Calculated properties

the aqueous equilibrium [Co(C2H3O2)(H2O)5]⁺ ⇌ [Co(C2H3O2)(OH)(H2O)4] + H⁺, ligand, in any protonation state: acetate / LC-ωPBE-D3(BJ)/SMD//B3LYP-D4 with no outer waters and a literature proton hydration energy (remark: the same calculation in ωB97M-V/SMD missed its lab check; the method's mean absolute error on like measurements is 4.1 log units) / −log₁₀ K_a (T = 25 °C): 13.1
aqueous acid–base equilibrium [Ti(C2O4)(OH)2(H2O)2] ⇌ H⁺ + [Ti(C2O4)(OH)3(H2O)]⁻, ligand, in any protonation state: oxalate / PBE0-D3(BJ)/SMD//B3LYP-D4 with no outer waters and a literature proton hydration energy (remark: the same calculation in ωB97M-V/SMD missed its lab check; the method's mean absolute error on like measurements is 4.1 log units) / −log₁₀ K_a (T = 25 °C): 1.5
aqueous acid–base equilibrium [AuCl(H2O)] ⇌ H⁺ + [AuCl(OH)]⁻ / r²SCAN-D4/SMD//B3LYP-D4 with no outer waters and a literature proton hydration energy (remark: the same calculation in ωB97M-V/SMD missed its lab check; the method's mean absolute error on like measurements is 4.0 log units) / −log₁₀ K_a (T = 25 °C): 5.2
the aqueous equilibrium [RuO(O2)(OH)2(H2O)] ⇌ [RuO(O2)(OH)3]⁻ + H⁺, ligand, in any protonation state: peroxide / ωB97M-V/C-PCM//B3LYP-D4 with no outer waters and a literature proton hydration energy (remark: the same calculation in ωB97M-V/SMD missed its lab check; a ligand is largely a radical, so the oxidation state is only formal) / −log₁₀ K_a (T = 25 °C): -1.1
formation of neutral [Cu(C4H4O6)(H2O)3] from [Cu(C4H5O6)(H2O)5]⁺ in aqueous solution with release of H⁺ and 2 H2O, ligand, in any protonation state: L-tartrate / ωB97M-V/SMD//B3LYP-D4 with 12 explicit outer waters (remark: this method missed its lab check; the method's mean absolute error on like measurements is 1.6 log units) / −log₁₀ K_a (T = 25 °C): -4.4 / Δ_rG⦵(25 °C): -25.0 kJ mol⁻¹
ionization equilibrium [Cu(C2HO4)(H2O)5]⁺ ⇌ H⁺ + [Cu(C2O4)(H2O)4] + H2O in aqueous media, ligand, in any protonation state: oxalate / ωB97M-V/C-PCM//B3LYP-D4 with no outer waters and a literature proton hydration energy (remark: the same calculation in ωB97M-V/SMD missed its lab check) / −log₁₀ K_a (T = 25 °C): -5.2
the aqueous equilibrium [TaO(C2H4NO2)(OH)2(H2O)] ⇌ [TaO(C2H4NO2)(OH)3]⁻ + H⁺, ligand, in any protonation state: glycinate / LC-ωPBE-D3(BJ)/SMD//B3LYP-D4 with no outer waters and a literature proton hydration energy (remark: the same calculation in ωB97M-V/SMD missed its lab check; the method's mean absolute error on like measurements is 4.1 log units) / −log₁₀ K_a (T = 25 °C): 6.8
ionization equilibrium [Ba(OH)(H2O)7]⁺ ⇌ H⁺ + [Ba(OH)2(H2O)5] + H2O in aqueous media / LC-ωPBE-D3(BJ)/SMD//B3LYP-D4 with no outer waters and a literature proton hydration energy (remark: the same calculation in ωB97M-V/SMD missed its lab check; the method's mean absolute error on like measurements is 4.1 log units) / −log₁₀ K_a (T = 25 °C): 18.2
H⁺ release from aqueous [Ru(HO2)2(H2O)4]⁺ to form dissolved [Ru(HO2)2(OH)(H2O)3], ligand, in any protonation state: peroxide / r²SCAN-D4/SMD//B3LYP-D4 with no outer waters and a literature proton hydration energy (remark: the same calculation in ωB97M-V/SMD missed its lab check; the method's mean absolute error on like measurements is 4.0 log units) / −log₁₀ K_a (T = 25 °C): 8.3
addition of H2O to aqueous [Si(C2H3O2)2(OH)2] with loss of H⁺ to form [Si(C2H3O2)2(OH)3]⁻, ligand, in any protonation state: acetate / ωB97M-V/C-PCM//B3LYP-D4 with no outer waters and a literature proton hydration energy (remark: the same calculation in ωB97M-V/SMD missed its lab check) / −log₁₀ K_a (T = 25 °C): 2.3
the aqueous equilibrium [Zn(H2O)6]²⁺ ⇌ [Zn(OH)(H2O)5]⁺ + H⁺ / ωB97M-V/SMD//B3LYP-D4 with 12 explicit outer waters (remark: this method missed its lab check; the method's mean absolute error on like measurements is 1.6 log units) / −log₁₀ K_a (T = 25 °C): 7.4 / Δ_rG⦵(25 °C): 42.0 kJ mol⁻¹
H⁺ release from aqueous [Co(OH)(H2O)5]⁺ to form dissolved [Co(OH)2(H2O)4] / ωB97M-V/SMD//B3LYP-D4 with no outer waters and a literature proton hydration energy (remark: this method missed its lab check; the method's mean absolute error on like measurements is 4.1 log units) / −log₁₀ K_a (T = 25 °C): 11.4 / Δ_rG⦵(25 °C): 64.9 kJ mol⁻¹
aqueous acid–base equilibrium [GeCl2(OH)2(H2O)] ⇌ H⁺ + [GeCl2(OH)3]⁻ / DLPNO-CCSD(T)/CBS//B3LYP-D4 plus ωB97M-V/SMD solvation with no outer waters and a literature proton hydration energy (remark: the same calculation in ωB97M-V/SMD missed its lab check; the method's mean absolute error on like measurements is 4.4 log units) / −log₁₀ K_a (T = 25 °C): -2.3
deprotonation of aqueous [CoF2(H2O)4] to give [CoF2(OH)(H2O)]⁻, 2 H2O and H⁺ / r²SCAN-D4/SMD//B3LYP-D4 with no outer waters and a literature proton hydration energy (remark: the same calculation in ωB97M-V/SMD missed its lab check; the method's mean absolute error on like measurements is 4.0 log units) / −log₁₀ K_a (T = 25 °C): 9.8
H⁺ release from aqueous [In(SO4)(H2O)5]⁺ to form dissolved [In(SO4)(OH)(H2O)4], ligand, in any protonation state: sulfate / r²SCAN-D4/SMD//B3LYP-D4 with no outer waters and a literature proton hydration energy (remark: the same calculation in ωB97M-V/SMD missed its lab check; the method's mean absolute error on like measurements is 4.0 log units) / −log₁₀ K_a (T = 25 °C): 1.5
H⁺ release from aqueous [Au(NH3)(H2O)]⁺ to form dissolved [Au(NH3)(OH)] / ωB97M-V/C-PCM//B3LYP-D4 with no outer waters and a literature proton hydration energy (remark: the same calculation in ωB97M-V/SMD missed its lab check) / −log₁₀ K_a (T = 25 °C): 2.4
solution-phase equilibrium [Ir(OH)5(H2O)]⁻ ⇄ [Ir(OH)6]²⁻ + H⁺ (solvent: water) / PBE0-D3(BJ)/SMD//B3LYP-D4 with 12 explicit outer waters (remark: the same calculation in ωB97M-V/SMD missed its lab check; the method's mean absolute error on like measurements is 2.2 log units) / −log₁₀ K_a (T = 25 °C): 7.2
aqueous-phase deprotonation reaction C5H10NO4⁺ → C5H9NO4 + H⁺, ligand, in any protonation state: L-glutamate / ωB97M-V/C-PCM//B3LYP-D4 with no outer waters and a literature proton hydration energy (remark: the same calculation in ωB97M-V/SMD missed its lab check) / −log₁₀ K_a (T = 25 °C): 1.0
aqueous acid–base equilibrium [Ru(HO2)(OH)3(H2O)2] ⇌ H⁺ + [Ru(HO2)(OH)4(H2O)]⁻, ligand, in any protonation state: peroxide / PBE0-D3(BJ)/SMD//B3LYP-D4 with 12 explicit outer waters (remark: the same calculation in ωB97M-V/SMD missed its lab check; the method's mean absolute error on like measurements is 2.2 log units) / −log₁₀ K_a (T = 25 °C): 4.9
H⁺ release from aqueous [FeF(H2O)5]⁺ to form dissolved [FeF(OH)(H2O)4] / PBE0-D3(BJ)/SMD//B3LYP-D4 with 12 explicit outer waters (remark: the same calculation in ωB97M-V/SMD missed its lab check; the method's mean absolute error on like measurements is 2.2 log units) / −log₁₀ K_a (T = 25 °C): 8.4
H⁺ release from aqueous [Al(C6H4O2)(H2O)4]⁺ to form dissolved [Al(C6H4O2)(OH)(H2O)3], ligand, in any protonation state: catecholate / ωB97M-V/SMD//B3LYP-D4 with no outer waters and a literature proton hydration energy (remark: this method missed its lab check; the method's mean absolute error on like measurements is 4.1 log units) / −log₁₀ K_a (T = 25 °C): 1.3 / Δ_rG⦵(25 °C): 7.4 kJ mol⁻¹
ionization equilibrium [Cd(HO2)(H2O)5]⁺ ⇌ H⁺ + [Cd(H2O2)(OH)2(H2O)2] + H2O in aqueous media, ligand, in any protonation state: peroxide / ωB97M-V/C-PCM//B3LYP-D4 with no outer waters and a literature proton hydration energy (remark: the same calculation in ωB97M-V/SMD missed its lab check; a structure keeps a stray imaginary mode) / −log₁₀ K_a (T = 25 °C): 9.4
the aqueous equilibrium [RuF2(H2O)4]⁺ ⇌ [RuF2(OH)(H2O)3] + H⁺ / PBE0-D3(BJ)/SMD//B3LYP-D4 with no outer waters and a literature proton hydration energy (remark: the same calculation in ωB97M-V/SMD missed its lab check; the method's mean absolute error on like measurements is 4.1 log units) / −log₁₀ K_a (T = 25 °C): 4.2
deprotonation of aqueous C6H7O7⁻ to give C6H6O7²⁻ and H⁺, ligand, in any protonation state: citrate / ωB97M-V/SMD//B3LYP-D4 with 12 explicit outer waters plus a DLPNO-CCSD(T) correction found without them (remark: the method's mean absolute error on like measurements is 1.0 log units) / −log₁₀ K_a (T = 25 °C): 7.0
ionization of [Mn(H2O)6]²⁺ in water to H⁺ and the conjugate base [Mn(OH)(H2O)5]⁺ / r²SCAN-D4/SMD//B3LYP-D4 with 12 explicit outer waters (remark: the same calculation in ωB97M-V/SMD missed its lab check; the method's mean absolute error on like measurements is 2.6 log units) / −log₁₀ K_a (T = 25 °C): 5.0
ionization of [Ru(C5H7O2)(H2O)4]²⁺ in water to H⁺ and the conjugate base [Ru(C5H7O2)(OH)(H2O)3]⁺, ligand, in any protonation state: acetylacetonate / ωB97M-V/SMD//B3LYP-D4 with 12 explicit outer waters (remark: this method missed its lab check; the method's mean absolute error on like measurements is 1.6 log units) / −log₁₀ K_a (T = 25 °C): 1.7 / Δ_rG⦵(25 °C): 10.0 kJ mol⁻¹
deprotonation of aqueous C4H6NO4⁻ to give C4H5NO4²⁻ and H⁺, ligand, in any protonation state: L-aspartate / PBE0-D3(BJ)/SMD//B3LYP-D4 with 12 explicit outer waters (remark: the method's mean absolute error on like measurements is 1.6 log units) / −log₁₀ K_a (T = 25 °C): 8.4
ionization of [Ga(C2H7O7P2)(H2O)4]²⁺ in water to H⁺ and the conjugate base [Ga(C2H6O7P2)(H2O)4]⁺, ligand, in any protonation state: 1-hydroxyethane-1,1-diphosphonate / r²SCAN-D4/SMD//B3LYP-D4 with 12 explicit outer waters (remark: the same calculation in ωB97M-V/SMD missed its lab check; the method's mean absolute error on like measurements is 2.6 log units) / −log₁₀ K_a (T = 25 °C): -2.7
acid-base equilibrium [GeF(OH)4]⁻ + H2O ⇌ H⁺ + [GeF(OH)5]²⁻ in water / ωB97M-V/C-PCM//B3LYP-D4 with no outer waters and a literature proton hydration energy (remark: the same calculation in ωB97M-V/SMD missed its lab check) / −log₁₀ K_a (T = 25 °C): 22.8
the aqueous equilibrium [SiO(OH)3]⁻ ⇌ [SiO2(OH)2]²⁻ + H⁺ / DLPNO-CCSD(T)/CBS//B3LYP-D4 plus ωB97M-V/SMD solvation with no outer waters and a literature proton hydration energy (remark: the same calculation in ωB97M-V/SMD missed its lab check; the method's mean absolute error on like measurements is 4.4 log units) / −log₁₀ K_a (T = 25 °C): 24.5
the aqueous equilibrium [MoO2Cl2(H2O)2] ⇌ [MoO2Cl2(OH)(H2O)]⁻ + H⁺ / r²SCAN-D4/SMD//B3LYP-D4 with 12 explicit outer waters (remark: the same calculation in ωB97M-V/SMD missed its lab check; the method's mean absolute error on like measurements is 2.6 log units) / −log₁₀ K_a (T = 25 °C): -1.6
the aqueous equilibrium [VOF3(H2O)2] ⇌ [VOF3(OH)(H2O)]⁻ + H⁺ / ωB97M-V/SMD//B3LYP-D4 with 12 explicit outer waters plus a DLPNO-CCSD(T) correction found without them (remark: the same calculation in ωB97M-V/SMD missed its lab check; the method's mean absolute error on like measurements is 1.9 log units) / −log₁₀ K_a (T = 25 °C): 2.9